Simulation summary

gaseous IrI4 was studied in ωB97M-V//PBE0-D3(BJ), where its ground-spin-state multiplicity equals 2. Within ωB97M-V//ωB97X-D3(BJ), gaseous Mo(NtBu)2 (name: bis(tert-butylimido)molybdenum) (remark: a ground state's spin is unsure) is found to have a spin degeneracy of the electronic ground state of 3. Within ωB97M-V//ωB97X-D3(BJ), gaseous MoO(Me-amd)2⁻ (anion of: bis(N,N'-dimethylacetamidinato)oxomolybdenum) (remark: the ion is at best metastable) is found to have a spin degeneracy of the electronic ground state of 2. gaseous CoCl2(NH3) (name: amminedichlorocobalt) was studied in ωB97M-V//ωB97X-D3(BJ), where its spin degeneracy of the electronic ground state equals 4. gaseous NbI2 (name: niobium diiodide) was studied in ωB97M-V//ωB97X-D3(BJ), where its spin degeneracy of the electronic ground state equals 4. Within ωB97M-V//ωB97X-D3(BJ), gaseous Mo(N2)⁺ (cation of: (dinitrogen)molybdenum) is found to have a spin degeneracy of the electronic ground state of 6. Within ωB97M-V//ωB97X-D3(BJ), gaseous Rh(chd)⁺ (cation of: (1,3-cyclohexadiene)rhodium) is found to have a spin degeneracy of the electronic ground state of 1. Within ωB97M-V//PBE0-D3(BJ), gaseous Ir(tfac)3 (tfac: trifluoroacetylacetonato) is found to have a ground-spin-state multiplicity of 1. Within ωB97M-V//ωB97X-D3(BJ), gaseous Zr(MeCp)2 (name: bis(methylcyclopentadienyl)zirconium) is found to have a spin degeneracy of the electronic ground state of 3. gaseous [MoEt4]2 was studied in ωB97M-V//PBE0-D3(BJ) (remark: spin-contaminated; a ground state's spin is unsure), where its ground-spin-state multiplicity equals 1. Within ωB97M-V//ωB97X-D3(BJ), gaseous OsH2⁺ (cation of: osmium dihydride) is found to have a spin degeneracy of the electronic ground state of 4. gaseous SnH2Ph⁻ (anion of: dihydrido(phenyl)tin) was studied in ωB97M-V//ωB97X-D3(BJ), where its spin degeneracy of the electronic ground state equals 1. gaseous V(OMe)4⁻ (anion of: tetramethoxovanadium) was studied in ωB97M-V//ωB97X-D3(BJ), where its spin degeneracy of the electronic ground state equals 3. Within ωB97M-V//ωB97X-D3(BJ), gaseous CoI(CO) (name: carbonyliodocobalt) is found to have a spin degeneracy of the electronic ground state of 3. Within ωB97M-V//ωB97X-D3(BJ), gaseous NbH4⁺ (rearranged, cation of: niobium tetrahydride) is found to have a spin degeneracy of the electronic ground state of 3. Within ωB97M-V//ωB97X-D3(BJ), gaseous SnHI (name: hydridoiodotin) is found to have a spin degeneracy of the electronic ground state of 1. Within ωB97M-V//ωB97X-D3(BJ), gaseous Rh(EtCp)2⁺ (cation of: bis(ethylcyclopentadienyl)rhodium) is found to have a spin degeneracy of the electronic ground state of 1. gaseous MoO2(Me-amd)⁻ (anion of: (N,N'-dimethylacetamidinato)dioxomolybdenum) was studied in ωB97M-V//ωB97X-D3(BJ), where its spin degeneracy of the electronic ground state equals 1. Within ωB97M-V//ωB97X-D3(BJ), gaseous Ni(CH3N(CH3)CH2C(CH3)O)(dmap) (dmap: 1-dimethylamino-2-propoxide) is found to have a ground-state spin degeneracy 2S+1 of 2. gaseous Zr(NEtMe)2⁻ (anion of: bis(ethylmethylamido)zirconium) was studied in ωB97M-V//ωB97X-D3(BJ), where its spin degeneracy of the electronic ground state equals 2. gaseous MnO (name: manganese monoxide) was studied in ωB97M-V//ωB97X-D3(BJ), where its spin degeneracy of the electronic ground state equals 6. gaseous MoOF2 was studied in ωB97M-V//ωB97X-D3(BJ), where its ground-state spin degeneracy 2S+1 equals 3. Within ωB97M-V//ωB97X-D3(BJ), gaseous AlH(SiH3)⁻ (anion of: hydrido(silyl)aluminium) is found to have a spin degeneracy of the electronic ground state of 1. gaseous VCl3(SH) was studied in ωB97M-V//PBE0-D3(BJ), where its ground-spin-state multiplicity equals 2. gaseous TiCl was studied in ωB97M-V//PBE0-D3(BJ), where its ground-spin-state multiplicity equals 4. Within ωB97M-V//ωB97X-D3(BJ), gaseous TaS⁻ (anion of: tantalum monosulfide) (remark: spin-contaminated) is found to have a spin degeneracy of the electronic ground state of 3. gaseous Al(NCO)2⁻ (anion of: bis(isocyanato)aluminium) was studied in ωB97M-V//ωB97X-D3(BJ), where its spin degeneracy of the electronic ground state equals 1. Within ωB97M-V//ωB97X-D3(BJ), gaseous W(CO)3(NH3)⁺ (cation of: amminetricarbonyltungsten) is found to have a spin degeneracy of the electronic ground state of 2. gaseous MoCp2(OH)2 (name: bis(cyclopentadienyl)dihydroxomolybdenum) was studied in ωB97M-V//ωB97X-D3(BJ), where its spin degeneracy of the electronic ground state equals 1. gaseous RuBr4 was studied in ωB97M-V//PBE0-D3(BJ), where its ground-spin-state multiplicity equals 1. Within ωB97M-V//ωB97X-D3(BJ), gaseous VBr⁺ (cation of: vanadium monobromide) is found to have a spin degeneracy of the electronic ground state of 4. Within ωB97M-V//ωB97X-D3(BJ), gaseous GeCl(NMe2) (name: chloro(dimethylamido)germanium) is found to have a spin degeneracy of the electronic ground state of 1.